monoclinic Sn₂SiGeS₄Se₄ (C2) by GLLB-SC → directionally averaged hole effective mass (harmonic mean) 0.774 m_0